First-principles data

gaseous Mg(EtCp)(NH2)⁻, doublet, anion of: amido(ethylcyclopentadienyl)magnesium by ωB97X-D3(BJ) (remark: the ion is at best metastable) -> zero-point energy EZP 4.447 eV
Al7BN8 in Cm, N-site As, chemically ordered alloy, host site 2a with 1 B/3 Al coordination, d_avg = 1.83 Å by r²SCAN -> number of singly occupied orbitals in the +2 charge state 0.0, number of singly occupied orbitals in the +1 charge state 1, number of singly occupied orbitals in the 0 charge state 0.0
hydroxylated monoclinic HfO2(-111), with 2.3 terminal OH and 2.3 bridging OH per nm², after 3.1 exchanges per nm² of OH for Cl, one impact of a neutral 50 eV Ar atom, incident along the normal, aimed at a point 0.1 Å from the highest Hf atom, on a line that passes 1.87 Å from O at the top and 0.10 Å from Hf 1.0 Å below the top, slab at 0 K, at the moment of the greatest force on the projectile by r²SCAN molecular dynamics (remark: the pseudopotentials make the closest collision's repulsion too high; one trajectory, not a mean) -> instantaneous force on the projectile 145.0 eV/Å, d(projectile–nearest Hf) 1.38 Å, instantaneous penetration depth of the projectile from the topmost host atom (negative above it) -0.34 Å
alpha-Al2O3, Pt at an interstitial site, N↑ − N↓ equivalent to 1 μB at q = -1 and 0 μB at q = -2, higher-lying local minimum at q = -1 by HISS (remark: one charge is never the lowest (negative U); one vibration describes it poorly; such values missed their lab check) -> Huang-Rhys parameter for charge state -1, from the relaxed geometry of charge state -2 47, ħω_eff, charge state q = -1, along the -1/-2 configuration coordinate 35 meV, Huang-Rhys parameter for charge state -2, from the relaxed geometry of charge state -1 55, ħω_eff, charge state q = -2, along the -1/-2 configuration coordinate 44 meV, emission FWHM at 0 K for electron capture in charge state -1 0.63 eV, photoluminescence linewidth at 0 K for recombination of a valence-band hole with the defect in charge state -2 0.53 eV
aqueous conversion of [Co(CH2N5)(CH3N5)(OH)(H2O)3]⁺ (octahedral, singlet, ligand bound by 2 ring N, protonated at ring N) to [Co(CH2N5)2(H2O)4]⁺ (octahedral, singlet, ligand bound by 2 ring N), balanced by liquid water; ligand, in any protonation state: 5-aminotetrazolate by r²SCAN-D4/SMD//B3LYP-D4 with no outer waters (remark: not checked against measurements) -> standard Gibbs free energy change at 25 °C 29.6 kJ/mol
H loss from Si3H8* to give SiH3SiH2SiH2* and H* on the Si-terminated (112) facet of tetragonal-phase WSi2 already carrying 14.5 F adatoms per nm², surface cell area 1.24 nm² by harmonic transition-state theory on r²SCAN+rVV10//rev-vdW-DF2 (remark: the same calculation in rev-vdW-DF2 missed its lab check on clean surfaces' barriers; the layer has a lower arrangement that the search missed; the surface itself rearranges; counts from the reactant's rearranged layer; the top may be too high, as its layer is in a higher form than the reactant's; may include a further rebuilding of the surface) -> base-10 logarithm of the reaction probability per incident gas molecule at 300 °C, if not blocked by the layer -15.3
interstitial In near the a-Al2O3/a-InGaZn4O7 interface, 4.5 Å into the amorphous Al2O3 from interface 2, bonded to 6 O at charge +3, bonded to 1 Al + 1 O at charge +1, Fermi level at the VBM of amorphous InGaZn4O7, against tetragonal In by HSE06 (remark: one site in one model; a hybrid's energy for a metal is a doubtful reference; not checked against measurements) -> defect formation energy in charge state +3 -6.53 eV, defect formation energy in charge state +2 -2.87 eV, defect formation energy in charge state +1 -0.29 eV
wurtzite AlN in P63mc, Hf–Hf defect pair (Hf_Al–Hf_Al), charge -2, atom: N with 2 Al at 1.76 to 1.83 Å and 2 Hf at 2.10 Å, 2.1 Å from the defect by r²SCAN ΔSCF (remark: such values missed their lab check) -> N 1s core-level shift relative to the perfect crystal -2.37 eV, initial-state term of ΔEB(N 1s) (defective minus perfect crystal) -1.98 eV, ΔEB(N 1s) due to final-state effects (vs. the pristine host) -0.39 eV
h-BN in P63/mmc, Be–N defect pair (Be_B–N_B), experimental lattice constants, q = -1 by r²SCAN (remark: such values missed their lab check) -> initial-state shift in N 1s core-electron binding energy (ΔCEBE) from its perfect-crystal value, for a single atom 3.1 Å from the defect center -0.94 eV
La2Si2O7 with an amorphous structure, reaction Si-O + HBr → Si-Br + H-O of one molecule with one Si-O bond, pristine site before the molecule arrives: 1.7 Å Si–O bond selected for low product energy, Si coordinated by 4 O, leaving O by 2 Si, angle to the bond 140° by r²SCAN+rVV10 (remark: a learned potential made the glass) -> Bader atomic charge Q of the attacked silicon centre 3.20 e, leaving O Bader charge -1.65 e
bare TiC(100), ordered monolayer of the amine C8H19N (R-NH2 → RNH2*, R = octyl), 5.36 molecules per nm², 1 per cell by BEEF-vdW on rev-vdW-DF2 geometries (remark: not checked against measurements) -> energy of reaction per attached molecule starting from the unfunctionalised substrate and the gas (negative if downhill) -0.94 eV, bare-surface work function Φ0 4.64 eV
cyclo[CH(SiI3)CHCHCHCH]* → cyclo[CH(SiI2)CHCHCHCH]* + I* step on NiSi(010) (mixed Ni/Si termination, axes b < a < c) by harmonic transition-state theory on RPBE//rev-vdW-DF2 (remark: a bond is so stretched that an adsorbate may be little more than its pieces) -> log10 of the reverse rate constant in s⁻¹ at 300 °C, per site at unit coverages -2.3
O vacancy with added 2 H near the interface of HfO2/SiO2 on Si(001), located 0.1 Å into the amorphous SiO2 film from interface 1, the upper (001) silicon surface by HSE06 (remark: one site in one model; shallow levels aren't counted) -> stable charge q for EV ≤ EF ≤ EC of Si 0.00 e
the reaction IrF6* → IrF5* + F* on Si-terminated IrSi(011) (axes b < a < c) precovered with 7.6 Si per nm², 1.57 nm² cell by rev-vdW-DF2 (remark: this method missed its lab check on clean surfaces' barriers; the surface itself rearranges; the clean surface's value is doubtful; further bonds break past the saddle; it binds differently on the clean surface) -> ETS(covered) − ETS(clean), both relative to the gas phase -1.59 eV
initially clean anatase TiO2(001) after substitution of 5.5 O atoms per nm², each by 2 Cl, 1.28 nm² surface cell by r²SCAN+rVV10 (remark: a rebuilt layer, which a real surface needn't reach; the starting surface has a lower form) -> mean atoms-in-molecules (AIM) charge by Bader partitioning for added Cl with Ti coordination number 1 -0.52 e, r(Cl-Ti), average bond length for added Cl atoms bonded to 1 Ti 2.192 Å
Ir(100) with an adlayer of N atoms, surface cell area 1.19 nm² by rev-vdW-DF2 -> E_f per adsorbate at 0.8 nm⁻² (average, referenced to N2(g)) -0.20 eV, E_f per adsorbate at 5.0 nm⁻² (average, referenced to N2(g)) -0.24 eV, E_f per adsorbate at 6.7 nm⁻² (average, referenced to N2(g)) -0.21 eV
wet-etch step in which aqueous HF2⁻ breaks the In-N bond of the InN cluster model InCl2(H2O)-NHIn(OH)2(H2O), 3 additional explicit waters, etchant concentration 1 mol L⁻¹, via initial coordination of the entering ligand to the metal, not the lowest route located by PBE0-D3(BJ)/SMD//B3LYP-D4 (remark: this method missed its lab check; the metal has fewer neighbors than in many solids, so may react far more easily than its film; the metal may hold too few waters; ωB97M-V's barriers on metals are below measured ones; forms with a further bridge, which can be much lower, were left out) -> Gibbs free energy barrier at 25 °C (largest rise from the reactants or any preceding minimum) 69.0 kJ/mol
gaseous Pt(PF3)2, name: bis(trifluorophosphine)platinum by G0W0@ωB97X-D3(BJ)//ωB97X-D3(BJ) (remark: not checked against measurements) -> binding energy of occupied level 13 counted down from the HOMO, degenerate levels counted once 22.9 eV, binding energy of occupied level 14 counted down from the HOMO, degenerate levels counted once 38.6 eV, binding energy of occupied level 15 counted down from the HOMO, degenerate levels counted once 40.1 eV
amorphous indium-gallium oxide (1:2 In:Ga), 13 non-hydroxyl O atoms (those within 4 Å of the defect) at interstitial H (charge -1; as a hydroxyl; nearest metals Ga at 2.3 Å, Ga at 2.5 Å, In at 2.5 Å, Ga at 2.9 Å and In at 3.0 Å) by r²SCAN (remark: not checked against measurements; a learned potential made the glass; metals trap two of the electrons, and in HSE06 such forms are almost never as stable as charge +1; includes a lasting rearrangement of the glass; without the cell's charged background, about 0.2 eV higher per unit of positive charge) -> mean initial-state chemical shift in O 1s binding energy with respect to the same sites in the defect-free host 0.10 eV
H diffusion along the Σ13 (31-40)[0001] symmetric tilt grain boundary in hcp Ru by PBEsol (remark: the same calculation in r2SCAN missed its lab check) -> H interstitial migration barrier along [0001] 0.24 eV, H interstitial migration barrier along [5-720] 0.86 eV
amorphous InGaZnO4 generated with a cooling rate of 3 K/ps, Zn atom (with a share of the trapped electrons; neighbours O at 1.94, 2.08 and 2.32 Å; H at 1.75 Å; nearest metal Ga at 2.53 Å; 1.33 Å from the defect) at an O vacancy holding one H (charge -1; as H on metal; the missing O was bonded to 1 In, 1 Ga and 2 Zn; nearest metals Zn at 1.3 Å, Ga at 1.9 Å, Zn at 1.9 Å, In at 2.6 Å and Ga at 3.2 Å) by r²SCAN ΔSCF (remark: not checked against measurements; a learned potential made the glass; it may ionize in a larger cell; metals trap two of the electrons, and in HSE06 such forms are almost never as stable as charge +1; without the cell's charged background, about 0.2 eV higher per unit of positive charge) -> Zn 2p core-level binding energy shift relative to the Zn average in the defect-free film -0.02 eV
a-SiO2 surface at a coverage of 4.1 OH/nm², band of the antisymmetric Si-Cl stretch of Cl bonded to Si (one mode per cell) at the reacting site after the step O-H* + Si(nPr)Cl3 → O-Si(nPr)Cl2* + HCl, cell area 1.5 nm² by r²SCAN+rVV10 (remark: not checked against measurements; one small patch, and a learned potential made the glass; the product may have lower forms) -> per-cell infrared absorption intensity for light polarized normal to the surface 53 km/mol
In-Ga-Zn oxide (amorphous, 1:2:1 metal atomic ratio), O atom (bonded to 2 Ga and 1 Zn; 3.70 Å from the defect) at interstitial H (charge +1; as a hydroxyl; nearest metals Ga at 2.4 Å, Ga at 2.4 Å, Zn at 2.6 Å, Zn at 2.7 Å and In at 2.8 Å) by r²SCAN (remark: not checked against measurements; a learned potential made the glass; without the cell's charged background, about 0.2 eV higher per unit of positive charge; with the core hole its sign may differ) -> O 1s BE shift (initial state only) vs. mean O BE of the defect-free film -0.05 eV, O 1s binding energy shift in the initial-state approximation, relative to the same atom without the defect 0.06 eV
Rh in Fm-3m, under [211] uniaxial tensile stress by r²SCAN (remark: run without spin, though a magnetic state lies lower at the highest stress) -> lowest vibrational frequency of a small supercell strained 7.5% in tension (rigid translations removed, imaginary shown as negative) 0.81 THz
amorphous gallium-zinc oxide (2:1 Ga:Zn), Ga atom (bonded to 4 O; 3.13 Å from the defect) at interstitial H (charge +1; as a hydroxyl; nearest metals Zn at 2.3 Å, Ga at 2.4 Å, Ga at 2.9 Å, Zn at 3.0 Å and Ga at 3.1 Å) by r²SCAN (remark: not checked against measurements; a learned potential made the glass; includes a lasting rearrangement of the glass; without the cell's charged background, about 0.2 eV higher per unit of positive charge; with the core hole its sign may differ) -> Ga 1s BE shift (initial state only) vs. mean Ga BE of the defect-free film 0.37 eV, Ga 1s binding energy shift in the initial-state approximation, relative to the same atom without the defect 0.04 eV
ZrSiO4 in I41/amd, F on O's site next to Y on Zr's site, charge +1, spin 1/2, about C1 symmetry, nucleus: O with 1 Si at 1.67 Å, 1 Zr at 2.20 Å and 1 Y at 2.62 Å, with the most spin by r²SCAN on HSE06 geometries -> ¹⁷O quadrupole coupling constant -6.71 MHz, spin density integrated over the atom's Voronoi cell 0.437 electrons
GaF3(01-12) at its fivefold site, ligand transfer F* + Al(C2H5)3 → C2H5* + AlF(C2H5)2, which hands C2H5 to a top Ga atom (originally bonded to 5 F), 2.01 nm² cell by r²SCAN+rVV10 -> carbon-gallium distance in the transition-state geometry, for the bond that forms 2.24 Å, aluminum-fluorine distance in the transition-state geometry, for the bond that forms 2.81 Å, Al-C separation at the saddle point (bond broken in the reaction) 2.10 Å, F-Ga interatomic distance at the saddle point, shorter of two bonds the reaction breaks 1.86 Å, F–Ga distance at the saddle point, longer of two bonds broken by the reaction 1.97 Å, lower limit of the imaginary vibrational frequency at the transition state 324 1/cm
ordered AlSb0.125As0.875 in F-43m, Al-site Ru, ordered alloy, 16e site, 3 As + 1 Sb neighbours at a mean 2.49 Å by HSE06 (remark: less sure for a partly filled d or f shell) -> E(0/1+) - E_VBM 0.75 eV, E_CBM - E(0/1+) 0.92 eV, E(1-/0) - E_VBM 1.28 eV, E_CBM - E(1-/0) 0.39 eV
bare (110)-oriented molybdenum surface, B atom (in B2H5; bonded to 4 H and B) of the adsorbed product of the step B2H6 → H* + B2H5* (B2H6 dissociates at its B-H bond), adsorption density 0.89 nm⁻² by PBEsol ΔSCF on r²SCAN+rVV10 geometries (remark: its lab check passed, but had no case like this; the product may have lower forms) -> B 1s BE (vs. EF, one-point calibration to experiment) 188.72 eV
B_i at the NiAl(110)/w-AlN(000-1) (N-terminated) commensurate interface, one solute atom per 0.93 nm², with AlN strained 3.7% and -2.7% to fit a 8:11 surface-cell match at 12.4° rotation by r²SCAN (remark: not checked against measurements; an idealized interface, with no sites tried inside the AlN; the fracture surfaces are metastable; the conductor would break within itself first; includes a transfer of charge that parted faces wouldn't have) -> E_seg,FS (interstitial site in bulk NiAl, solute on the AlN fracture surface, negative if favourable) -6.94 eV
bare bixbyite Y2O3(111), etch step CH3F(g) → CH3 (on 1 O) + F (on 3 Y) (CH3F breaking its C-F bond), 1.94 nm² cell by r²SCAN+rVV10 (remark: not checked against measurements) -> binding energy of the reactant to the surface (negative if bound) -0.79 eV, energy of reaction (infinitely separated reactants to product) -3.01 eV
C-for-Si substitution at the CSL interface of tetragonal MoSi2(110) and TiN(111) (N-terminated), one solute atom per 0.71 nm², with TiN strained 0.9% and 0.6% to fit a 4:9 surface-cell match at 0.1° rotation by PBEsol (remark: the same calculation in r2SCAN missed its lab check; an idealized interface, with no sites tried inside the TiN; the fracture surfaces are metastable) -> solute-induced change in the work of separation per solute atom in the Rice-Wang model, solute on the MoSi2 side after fracture (negative = embrittling) -0.84 eV